Computed values

GGA-PBEsol run on Au2Al (Fm-3m) finished: N(E) within ~0.2 eV of E_F = 0.334 states/eV per atom, ⟨v_F⟩ = 13.07 10⁵ m/s, Drude plasma energy ħω_p averaged over directions = 9.217 eV, (ρλ)_avg over directions = 7.704 10⁻¹⁶ Ω m²
PET-OMat-S (machine-learned potential) run on Ca₂Co₂CSi (C2/m) finished: volume = 17.3 Å3/atom
r²SCAN run on spinel magnesium orthogermanate, biaxially strained by -2% in the (001) plane finished: static dielectric constant ε_0 = 7.8
HSE run on BaMgB₂O₅ (C2), biaxially strained by +0.5% in the (100) plane finished: cell length a = 6.351 Å, lattice constant b = 9.269 Å, length of lattice vector c = 4.130 Å, calculated density = 3.630 g/cc, mean distance to the closest neighbouring atom = 1.579 Å, minimum distance from Ba to its nearest neighbors = 2.714 Å
PET-OMAD-S (machine-learned potential) run on BaSr₃Mg₄ (Im3̄m) finished: Hill-averaged shear modulus G_H = 11.04 GPa, modulus of elasticity (Hill average) = 27.70 GPa, maximum zone-centre phonon frequency ω_max of the modelled cell = 169.5 cm⁻¹, ΔE_mix vs. Pmma BaMg and Pmma SrMg = 5.336 meV/atom, isotropic Poisson ratio (VRH) = 0.255, polycrystalline longitudinal elastic wave velocity v_l = 3.424 km s⁻¹
r2SCAN+rVV10 run on Heusler MnPd₂Ge finished: N(E) within ~0.2 eV of E_F = 0.409 states/eV per atom, ⟨v_F⟩ = 7.227 10⁵ m/s, DOS spin polarization near E_F = -4.87 %, largest local spin magnetic moment μ_spin = 4.173 μ_B
r²SCAN run on MgYFe₄ (F4̄3m) finished: E_f = 0.07 eV/atom
SevenNet-l3i5 (machine-learned potential) run on Ir3Ga (P4/mmm) finished: lowest Γ-point phonon frequency excluding acoustic modes (imaginary reported as negative) = 75.65 cm⁻¹
GGA-PBEsol run on BaCuGe₃ (I4mm) finished: lowest Γ-point phonon frequency excluding acoustic modes (imaginary reported as negative) = 100.2 cm⁻¹
r2SCAN+D3(BJ) run on Sb₂Se₂Te (R3̄m), uniaxially strained by -2% along [0001] finished: E_strained − E_unstrained = 1.197 meV/atom, σ (uniaxial, tension positive) = -0.646 GPa
MACE-MPA-0 (machine-learned potential) run on YScInGa (F4̄3m) (remark: without LO-TO splitting) finished: highest optical phonon frequency at Γ = 158 cm⁻¹
PET-MAD-S 1.6 (machine-learned potential) run on Cd₂GeS₄ (I4̄) finished: E_f = -0.65 eV/atom